Computed values

La3CoAlS7 [P63] was studied in r2SCAN, where its absolute value of eQV_zz/h at the cobalt nucleus equals 110 MHz, its frequency of the uppermost Co NQR line equals 23.6 MHz, its principal EFG component Vzz at the Al site equals -0.36 ×10²¹ V/m², its η of the EFG at Al equals 0.00, its absolute value of eQV_zz/h at the aluminum nucleus equals 1.26 MHz and its frequency of the uppermost Al NQR line equals 0.379 MHz.
Within r2SCAN, tetragonal La₂Pd₄InGe₃ [P4̄m2, tetragonal] is found to have a modulus of rigidity (G) of 32.9 GPa, a Young's modulus of elasticity of 89.7 GPa, a ν of 0.37, a density of 8.52 g/cm^3, a bulk modulus of 110 GPa and a universal anisotropy of 0.85.
Within r2SCAN+rVV10, triclinic SnBSe₃ [P1, triclinic] is found to have a hydrostatic pressure coefficient of the energy gap of -195 meV/GPa, a computed derivative of the band gap with respect to ln V of 4.21 eV, a computed volume deformation potential of the minimum direct band gap of 4.19 eV and a bulk modulus of 21.6 GPa.
monoclinic PtGeO₄ [C2/m, monoclinic] was studied in r2SCAN with spin–orbit coupling, where its spin splitting ΔEVB equals 0.00 meV, its spin-splitting parameter α of the valence band equals 0.00 eV Å, its spin-splitting energy ΔE (CB) equals 0.00 meV and its spin-splitting coefficient α for conduction electrons equals 0.00 eV Å.
Within r2SCAN+rVV10, orthorhombic Y₄SiSe₂ [Cmcm, orthorhombic] is found to have a mean Bader effective charge QB of Y of 1.47 e, a mean Bader effective charge QB of Si of -2.41 e and a mean Bader effective charge QB of Se of -1.74 e.
Within r2SCAN, tetragonal RbAgMg₂F₆ [P4/mmm, tetragonal] is found to have a mean Bader effective charge QB of Rb of 0.89 e, a mean Bader effective charge QB of Ag of 0.81 e, a mean Bader effective charge QB of Mg of 1.79 e and a mean Bader effective charge QB of F of -0.88 e.
Within r2SCAN+rVV10, the 119Sn Mössbauer spectrum of SnS [P212121] is found to have a mean isomer shift δ with respect to CaSnO₃ or SnO₂ of 3.27 mm/s.
Within r2SCAN, orthorhombic La₄C₂F₅ [Immm, orthorhombic] is found to have a shortest C–C bond length of 1.43 Å, a NN La–C separation of 2.26 Å and a NN La–F separation of 2.53 Å.